When tetragonal Ni2PtSi2 (P4/mbm) is calculated with r2SCAN, the Vzz(Pt) is -3.59 ×10²¹ V/m² and the Pt-site field-gradient asymmetry parameter is 0.00. We ran r2SCAN with HSE06 band edges on the F_N defect in orthorhombic NH4CsF2 (Pnma) (in equilibrium with the phases into which the crystal would decompose) (remark: further charges may be stable) and found that its defect formation energy with EF halfway between the VBM and CBM is 0.48 eV. We ran HSE06 + spin-orbit coupling on monoclinic MoO2Br2 (Cc) and found that its thermoelectric power of the undoped crystal along its lowest-resistivity direction at 900 K is -126 μV K⁻¹. When orthorhombic PtZnGa2 (Cmcm) is calculated with r2SCAN, the Vzz(Pt) is 17.7 ×10²¹ V/m² and the Pt-site field-gradient asymmetry parameter is 0.76. We ran r2SCAN with HSE06 band edges on the Al_i defect in CuAu-ordered GaAlAs2 (in the growth that favours it most) (remark: further charges may be stable) and found that its defect formation energy at the valence band maximum (q = +1) is 1.58 eV. We ran HSE06 + spin-orbit coupling on holes in rhombohedral HgInPSe (R3m) and found that its Seebeck coefficient at 600 K and a carrier concentration of 1e+18 cm⁻³ is 545 μV K⁻¹, its Seebeck coefficient at 600 K and a carrier concentration of 1e+19 cm⁻³ is 361 μV K⁻¹, its Seebeck coefficient at 600 K and a carrier concentration of 1e+20 cm⁻³ is 194 μV K⁻¹ and its Seebeck coefficient at 600 K and a carrier concentration of 1e+21 cm⁻³ is 80 μV K⁻¹. We ran r2SCAN on monoclinic MnRhTiSe4 (Cm) and found that its root-mean-square displacement of manganese atoms along a at 298 K is 0.105 Å, its b-axis RMS displacement of Mn at 298 K is 0.110 Å, its Mn c-axis RMS displacement at 298 K is 0.111 Å, its root-mean-square displacement of rhodium atoms along a at 298 K is 0.095 Å, its b-axis RMS displacement of Rh at 298 K is 0.080 Å and its Rh c-axis RMS displacement at 298 K is 0.100 Å. When trigonal YAg2InO4 (P-3m1) is calculated with GW (G₀W₀@r2SCAN), the theoretical direct gap Eg^dir is 3.21 eV, the Z_VBM is 0.76, the quasiparticle renormalization factor Z at the CBM is 0.81, the theoretical energy gap including spin-orbit interaction is 2.47 eV and the theoretical minimum direct band gap with spin-orbit coupling is 3.15 eV. When La2Fe5B4 (Fmmm) is calculated with r2SCAN + spin-orbit coupling, the magnetocrystalline anisotropy constant is 0.028 MJ/m³ and the magnetocrystalline energy is 0.0049 meV per magnetic atom. When FeNi9Si2 (P4/mmm) is calculated with r2SCAN + spin-orbit coupling, the local orbital moment on Fe for spin quantisation along the c axis is 0.050 μB and the mL(Fe) with spins along the a direction is 0.048 μB. When orthorhombic Ba2InTiSe5 (Cmc21) is calculated with r2SCAN+rVV10, the TN is 14 K, the Curie-Weiss temperature θCW is 79 K and the maximum magnon propagation speed is 5.0 km/s. We ran r2SCAN on the 197Au Mössbauer spectrum of monoclinic Y2AuSn (P21/m) and found that its QS(Au) is 1.67 mm/s, its Vzz(Au) is 14.5 ×10²¹ V/m² and its Au-site field-gradient asymmetry parameter is 0.72. When the 197Au Mössbauer spectrum of monoclinic KAuZrSe3 (P21/m) is calculated with r2SCAN+rVV10, the QS(Au) is -0.76 mm/s, the Vzz(Au) is -6.98 ×10²¹ V/m² and the Au-site field-gradient asymmetry parameter is 0.45. We ran r2SCAN on orthorhombic Ta3WIr4 (Pmmm) and found that its Vzz(W) is 6.45 ×10²¹ V/m² and its W-site field-gradient asymmetry parameter is 0.98. When orthorhombic V6MnRu5 (Immm) is calculated with r2SCAN + spin-orbit coupling, the magnetocrystalline anisotropy constant is 0.021 MJ/m³ and the magnetocrystalline energy is 0.0031 meV per magnetic atom. We ran r2SCAN+rVV10 on vanadium aluminum carbide (0001) with an iron monoboride (001) overlayer and found that its separation work is 5.43 J/m^2, its smallest cross-interface atomic separation is 2.12 Å and its work function of FeB minus that of V2AlC is -0.21 eV. We ran r2SCAN on rhombohedral CaLa2Y2 (R-3m) and found that its size of the La NMR quadrupolar coupling CQ is 21.5 MHz, its max. NQR freq. (La) is 4.61 MHz, its Vzz(Y) is 1.72 ×10²¹ V/m² and its Y-site field-gradient asymmetry parameter is 0.00. We ran G₀W₀@PBE on monoclinic Pb3BiV3O12 (Cc) (on the r2SCAN structure) and found that its theoretical band-gap energy is 4.2 eV. When electrons in monoclinic TiSnF6 (C2/c) is calculated with r2SCAN + spin-orbit coupling (remark: The electrons are so heavy that they may hop rather than move in bands, which the calculation assumes), the peak τ-scaled power factor σS²/τ at 900 K is 3.5 ×10¹⁰ W/(m K² s). We ran r2SCAN+rVV10 on strontium bismuth tantalate (100) with a lead iodide (0001) [4H polytype] overlayer and found that its smallest cross-interface atomic separation is 3.34 Å. When monoclinic Na4PbGe2S6 (C2) is calculated with r2SCAN, the per-axis rms displacement of Na atoms from equilibrium at 0 K is 0.076 Å, the per-axis rms displacement of Pb atoms from equilibrium at 0 K is 0.040 Å, the per-axis rms displacement of Ge atoms from equilibrium at 0 K is 0.042 Å and the per-axis rms displacement of S atoms from equilibrium at 0 K is 0.058 Å. When hexagonal Ti6MnTe2 (P-62m) is calculated with r2SCAN, the T_MFA is 735 K, the Curie-Weiss temperature θCW is 735 K, the spin-wave bandwidth is 213 meV, the stiffness constant D in the magnon dispersion E = Dq² is 674 meV Å² and the exchange stiffness constant is 4.9 pJ/m. When HgCrNpO6 (C2/c) is calculated with r2SCAN+U, the Vzz(Hg) is -45.7 ×10²¹ V/m², the Hg-site field-gradient asymmetry parameter is 0.22, the size of the Hg NMR quadrupolar coupling CQ is 428 MHz and the max. NQR freq. (Hg) is 216 MHz. When Ti2TaIr (P42/mmc) is calculated with r2SCAN, the Vzz(Ir) is -8.45 ×10²¹ V/m², the Ir-site field-gradient asymmetry parameter is 0.80, the size of the Ir NMR quadrupolar coupling CQ is 167 MHz and the max. NQR freq. (Ir) is 91.9 MHz.